Simulation summary

Be₂ZnCdSTe₃ in C2 | DFT (PBEsol) | calculated electronic band gap 1.3 eV
InGeI₃ in Cmcm | MACE-MPA-0 (machine-learned potential) | bulk elastic modulus 19 GPa